DFT results

DFT-r2SCAN gives orthorhombic NiPd3Sb2 (No. 72) an electrons per atom (filled shells, Ni 3d) of 8.9, a band centre from the Fermi level (filled shells, Ni 3d) of -1.88 eV, an electrons per atom (filled shells, Pd 4d) of 9.4, a band centre from the Fermi level (filled shells, Pd 4d) of -3.28 eV, an electrons per atom (filled shells, Sb 5s) of 1.6 and a band centre from the Fermi level (filled shells, Sb 5s) of -10.13 eV.